Computed values

According to PBE+D3(BJ), ordered W0.5Mo0.5S2 in No. 6 ((001)-plane biaxial strain: +2.25%) has a lowest Γ-point phonon frequency excluding acoustic modes (imaginary reported as negative) of 142.0 cm^-1, an average high-frequency dielectric constant of 12.90 and a static refractive index n(0) averaged over directions of 3.591.
At the SevenNet-0 (machine-learned potential) level, Ba2ZrHfO6 in P4/mmm shows a cell volume per atom of 15.1 Å³/atom.
At the DFT-PBEsol level, ordered Na2S0.5Se0.5 in No. 123 shows a unit-cell parameter a of 4.685 Å, a c lattice constant of 6.638 Å, a volumetric mass density of 2.314 g/cm³, a mean NN distance of 2.852 Å, a minimum first-shell distance around Na of 2.843 Å and a longest center-to-vertex distance in the Na coordination polyhedron of 3.415 Å.
According to rSCAN, CoPtNi2Si4 in Pm has a density of states N(E) averaged over approximately EF ± 0.2 eV of 0.264 states/eV per atom.
At the DFT-PBE level, CoFePtNi in No. 47 (remark: doubtful) shows a mean carrier speed at the Fermi energy of 3.374 10⁵ m/s.
At the DFT-PBE level, Sn3Si4Ge7 in No. 160 ((0001)-plane biaxial strain: -0.8%) shows a strain energy per atom of 1.551 meV per atom and a mean in-plane stress σ∥ (positive = tensile) of -1.148 GPa.
According to DFT-PBE, VW2MoSi8 in No. 10 ((010)-plane biaxial strain: +2%) has a calculated bandgap of 0.00 eV.
According to DFT-PBE, Ag3Cu3Sn2 in Pm (+1% uniaxial strain along [100]) has a unit-cell parameter a of 4.993 Å, a b lattice parameter of 4.495 Å, a c lattice constant of 6.133 Å, a volumetric mass density of 9.071 g/cm³, a mean NN distance of 2.736 Å and a minimum first-shell distance around Ag of 2.736 Å.
At the DFT-PBEsol level, ordered CsI0.5Br0.5 in No. 225 ((001)-plane biaxial strain: +1.6%) shows a volumetric mass density of 4.516 g/cm³, a mean NN distance of 3.836 Å, a minimum first-shell distance around I of 3.836 Å, a longest center-to-vertex distance in the I coordination polyhedron of 3.836 Å and a strain component in the direction normal to (001) of -0.815 %.
According to DFT (LDA), wurtzite BN ((0001)-plane biaxial strain: -0.75%) has a me* of 0.41 mₑ.
According to DFT-PBE, GeSi5 in No. 51 (-2.4% strain along the [010] axis, no transverse cell relaxation) (remark: doubtful) has a me* of 0.29 mₑ.
According to DFT-r2SCAN, NiCu in P-6m2 has an E_form of 0.05 eV atom⁻¹.
At the GFN1-xTB (tight binding) level, Ti2VCN2 in No. 164 (-0.8% uniaxial deformation along [0001]) shows a cell volume per atom of 8.8 Å³/atom.
According to DFT-r2SCAN, MgAg2 in P63/mmc (remark: doubtful: it includes the strain energy of another functional's geometry) has an E_form of -0.05 eV atom⁻¹.
At the DFT-PBE level, WVO4 in P21/c (no spin) shows a cell volume per atom of 10.7 Å³/atom.
According to DFT-r2SCAN, PtMn in No. 123 (remark: not the ground state) has a density of states N(E) averaged over approximately EF ± 0.2 eV of 0.256 states/eV per atom, a mean carrier speed at the Fermi energy of 9.390 10⁵ m/s, a near-EF spin polarization of -7.83 % and a max. atomic spin moment ms of 4.016 Bohr magnetons. In the lab, PtMn (P4/mmm) shows an ordered moment of 4.3 μB (tetragonal, for Mn, 290 K).
At the GFN1-xTB (tight binding) level, Ge5Si in No. 156 ((11-20)-plane biaxial strain: +2.25%) shows a cell volume per atom of 24.7 Å³/atom.
At the Stillinger-Weber (force field) level, CdHg2Zn3Se6 in No. 8 shows a Hill shear modulus of 25.90 GPa, a Young's modulus E in the Hill approximation of 68.04 GPa, a ν_VRH of 0.313, a polycrystalline P-wave velocity of 3.833 km/s, a polycrystalline transverse sound velocity of 1.998 km/s and a Debye characteristic temperature from elastic data of 226.9 K.
According to DFT-r2SCAN, SnGe5N8 in Pm (-3.6% biaxial strain in the (001) plane) has a unit-cell parameter a of 7.827 Å, a b lattice parameter of 3.025 Å, a c lattice constant of 8.279 Å, a volumetric mass density of 5.674 g/cm³, a mean NN distance of 1.831 Å and a minimum first-shell distance around Sn of 1.963 Å.
At the WC level, Co5Ni in No. 10 ((001)-plane biaxial strain: -0.75%) shows a total magnetic moment per atom of 1.45 μ_B/atom.
According to PBE+SOC, W3GeSi5 in No. 42 (remark: doubtful) has a density of states N(E) averaged over approximately EF ± 0.2 eV of 0.092 states/eV per atom.
At the MACE-MPA-0 (machine-learned potential) level, Ba2SnTiO6 in No. 99 shows a cell volume per atom of 14.0 Å³/atom.
At the optB88-vdW level, GeSb2Se2Te2 in No. 25 shows a cell volume per atom of 30.8 Å³/atom.
At the SevenNet-0 (machine-learned potential) level, PbSnZr2O6 in No. 123 shows a cell volume per atom of 14.8 Å³/atom.